compound	case	method	remark	result
an O vacancy near the interface of amorphous HfO2 on amorphous InGaZn4O7	0.2 Å into the amorphous HfO2 from interface 1, at a site bonded to 2 Hf + 1 Zn	hybrid DFT (HSE06)	one site in one model; one charge is only metastable; includes a wider rearrangement of the stack; not converged with the cell's size; this method missed its lab check	transition level above valence band of amorphous InGaZn4O7 (+1/0) 3.78 eV; transition level below conduction band of amorphous InGaZn4O7 (+1/0) -1.31 eV; transition level above valence band of amorphous HfO2 (+1/0) 3.49 eV; transition level below conduction band of amorphous HfO2 (+1/0) 2.06 eV
O-deficient site (V_O) with added N close to the a-Al2O3/a-InGaZn4O7 interface	1.0 Å into the amorphous InGaZn4O7 from interface 1	HISS	one site in one model; a metastable level in HSE06; the same calculation in HSE06 missed its lab check	transition level above valence band of amorphous InGaZn4O7 (0/-1) 1.77 eV